Simulation summary

[DFT-PBEsol] TiSiC2 (No. 156), lattice fixed to that of HfSiC2: calculated bandgap energy = 0.46 eV